Calculated properties

non-crystalline InGaZnO₄ formed by cooling at 3 kelvin per picosecond, O atom (bonded to 2 In, 1 Ga and 1 Zn; 3.77 Å from the defect) at an O vacancy (charge +2; the missing O was bonded to 3 In; nearest metals In at 2.2 Å, In at 2.3 Å, In at 2.4 Å, Zn at 2.8 Å and Ga at 3.4 Å) by LAK on r²SCAN geometries (remark: such values missed their lab check; a learned potential made the glass; includes a lasting rearrangement of the glass) → ¹⁷O quadrupolar coupling constant C_Q -2.62 MHz